mBEEF run on Al2O3 (space group Pbcn), Au_Al center, sublattice concentration 1/16 finished: total magnetic moment per cell = 1.999 Bohr magnetons, maximum spin magnetic moment on a single atom = 0.874 Bohr magnetons